La1 Y1 in No. 160, V(La)⁰ center (site 2 of 3), supercell of 24 atoms, under yttrium-rich conditions / PET-OMAD-S (machine-learned potential) / formation energy: 1.13 eV